Simulation summary

An O atom (bonded to 2 In and 1 Ga at 1.83 to 2.13 Å) (the lower in coupling of 2 such) in low-density amorphous structure of InGaZnO4 at 5.24 grams per cubic centimetre (melt-quench model no. 1, without defects) was studied in r2SCAN meta-GGA (remark: such values missed their lab check; a learned potential made the glass), where its ¹⁷O quadrupole coupling constant (C_Q) equals 4.24 MHz and its quadrupole asymmetry parameter η equals 0.86.